LDA predicts that the (100) face of orthorhombic HfW (Cmmm) (11.7 Å thick) (remark: doubtful: it includes the strain energy of another functional's geometry) has a surface formation energy of 2.6 J/m^2.
PBE+D3 predicts that triclinic Cd3HgZn2Te6 (P1) (remark: doubtful: it includes the strain energy of another functional's geometry) has an energy of mixing ΔE_mix (reference states: Cd2ZnTe3 and Hg2ZnTe3, both in space group Cc) of 1.074 meV/atom.
SCAN predicts that the point defect V(Al)[0] (next to 8 Al, 2 Nb and 2 Ti) in monoclinic TiNbAl6 (C2/m) (supercell size: 24 atoms) has a DOS within ~0.4 eV of EF of 0.473 states/eV per atom.
PBEsol predicts that fluorite-type platinum dialuminide has a DOS within ~0.2 eV of EF of 0.393 states/eV per atom and a ⟨vF⟩ of 9.928 10⁵ m/s.
PBE gives a (100) thin film of CoPt2Ni3 (slab thickness of about 13 Å, surface indexed in the ordered cell) a magnetization M of 0.8 Bohr magnetons per atom.
PBE predicts that the (11-20) face of trigonal SrAl2Si2 (P-3m1) (8.4 Å thick) has an EA of 3.2 eV.
PBEsol gives trigonal InGaAlAs3 (P3m1) a Voigt–Reuss–Hill shear modulus of 35.08 GPa, an E_VRH of 89.12 GPa, a C11 of 116.3 GPa, a C12 of 40.23 GPa and a C13 of 34.76 GPa.
r2SCAN predicts that the (010) surface of HfMoO5 (Cm) (3.8 Å film) has a surface formation energy of 0.5 J/m^2.
HSE06 predicts that the (100) face of orthorhombic Cs3Rb3Cl3IBr2 (Cmm2) (8.7 Å thick) has an EA of 1.1 eV.
PBEsol predicts that the (001) face of cubic cobalt (Co) (Fm-3m) (8.7 Å thick) has a DOS within ~0.2 eV of EF of 1.159 states/eV per atom, a spin polarization P close to the Fermi level of -74.85 % and a largest atomic spin magnetic moment of 1.864 Bohr magnetons.
LDA predicts that the point defect Al(i)[0] in monoclinic ZnAl6SiN8 (Pm) (supercell size: 32 atoms) (remark: doubtful) has a total magnetic moment per cell of 0.000 Bohr magnetons and a largest atomic spin magnetic moment of 0.000 Bohr magnetons.
PBE predicts that the (110) face of cubic VNiP (F-43m) (7.6 Å thick) has a vacuum work function of 4.1 eV.
HSE06@PBE predicts that a (11-20) film of YAlO3 (about 8 Å thick (on the ordered crystal's own axes)) has an EA of 2.1 eV.
PBEsol gives the point defect Au(Pt) in fluorite-type PtIn2 (1 of 8 replaced) a ΔE_sub of 0.6 eV.
RPBE+D3(BJ) predicts that the (001) face of orthorhombic CsAgCl2 (11.6 Å thick) (remark: doubtful: it includes the strain energy of another functional's geometry) has a surface formation energy of 0.5 J/m^2.
PBEsol gives the (100) face of monoclinic ordered GeS0.75Se1.25 (C2) (5.1 Å thick) (remark: doubtful: it includes the strain energy of another functional's geometry) a surface formation energy of 0.2 J/m^2.
MACE-MPA-0 (machine-learned potential) gives SnGeSi10 (Pm) a bulk modulus B0 of 81 GPa.
PET-OMAD-S (machine-learned potential) gives monoclinic GeSi3C3Sn (Pm) (remark: doubtful: it relaxed to a cell whose proportions differ from the given one's by over 8%) a Voigt–Reuss–Hill shear modulus of 62.04 GPa and an E_VRH of 161.5 GPa.
PET-OMAD-S (machine-learned potential) gives the (311) surface of Al (Fm-3m) (6.1 Å film) a surface formation energy of 1.1 J/m^2. Experimentally, Al (fcc, Fm-3m) has a mean surface energy of 1.169 J/m² (polycrystal, ultrasonic measurement).
r2SCAN+rVV10 predicts that Sc2Ge2Te5 (P-3m1) has a formation enthalpy of -0.8 eV/atom.
MACE-MPA-0 (machine-learned potential) gives the (10-10) face of hexagonal LaPd2Zn (P63/mmc) (11.4 Å thick) a surface formation energy of 1.2 J/m^2.
revPBE predicts that the (100) face of monoclinic InSn (C2/m) (10.8 Å thick) has a theoretical energy band gap of 0.0 eV. When bulk InSn (phase not stated) is measured, the band gap is 0 eV (a metal, no gap).
PBE gives the (11-20) surface of HfZrRu2Sb2 (R3m) (8.8 Å film) a theoretical energy band gap of 0.0 eV.
PBEsol gives the (11-20) surface of HfSiC2 (R3m) (9.9 Å film) a VBM depth below vacuum of 3.8 eV.
PBEsol predicts that wurtzite ZnO (P63mc) has a theoretical direct band gap of 0.681 eV. Experimentally, it has a band gap of 3.37 eV (wurtzite, bulk).
PBE gives the (11-20) surface of In4AlP5 (R3m) (4.1 Å film) a surface formation energy of 0.5 J/m^2.
LDA gives the (11-20) face of trigonal SnCd2Se2Te (P-3m1) (8.3 Å thick) a theoretical energy band gap of 0.0 eV.
PBE predicts that Ba substituting for La in LaAl2Ge2 (P-3m1) (1 in 6) has a DOS within ~0.4 eV of EF of 0.342 states/eV per atom.
LDA predicts that a sheet of W2SSe3 (C2/m) (2 layers) has an EA of 4.1 eV.
PBEsol gives monoclinic TiNbSi4 (P21/m) a DOS within ~0.4 eV of EF of 0.400 states/eV per atom.
vdW-DF-cx gives the (100) face of orthorhombic PdNi (Pmmn) (6.7 Å thick) a magnetization M of 0.5 Bohr magnetons per atom.
r2SCAN predicts that W2CrReO12 (I4/mmm) (remark: doubtful: it includes the strain energy of another functional's geometry) has a formation enthalpy of -1.9 eV/atom.